Calculated properties

1. reaction Ru(acac)2(CO)2* → Ru(CH3C(O)CHC(CH2)O)(acac)(CO)2* + H* on Ru(0001) precovered with 12.6 Si per nm², 1.59 nm² cell, acac: acetylacetonate: harmonic transition-state theory on r²SCAN+rVV10//rev-vdW-DF2 (remark: the same calculation in rev-vdW-DF2 missed its lab check on clean surfaces' barriers; the layer has a lower arrangement that the search missed; the barrier may be far too high, as the path may not begin at the reactant's lowest pose; the surface itself rearranges; the layer rearranges into a lower form than its reference; the search may have missed a lower arrangement of the layer; only an estimate, as no saddle converged; may be too fast, as any rise to the separated fragments isn't counted) log10 of the reaction probability per collision from the gas (300 °C) -2.5
2. decomposition of surface-bound HCOOH to surface-bound COOH and H on Mo(110) with 5.3 coadsorbed Br atoms per nm², 1.12 nm² surface supercell: harmonic transition-state theory on rev-vdW-DF2 (remark: this method missed its lab check on clean surfaces' barriers; the barrier may be too high, as the path starts above the reactants' lowest state; the layer rearranges into a higher form than its reference, and a lower one may exist; any barrier to entering the layer is left out) log10 of the reaction probability per collision from the gas (300 °C, if the layer doesn't block it) 0.0
3. cleavage of HCl* to Cl* + H* on Rh(111) with a preadsorbed I adlayer of areal density 6.0 nm⁻², 1.01 nm² surface supercell: harmonic transition-state theory on RPBE//rev-vdW-DF2 (remark: any barrier to entering the layer is left out) log10 of the reaction probability per collision from the gas (300 °C, if the layer doesn't block it) -6.0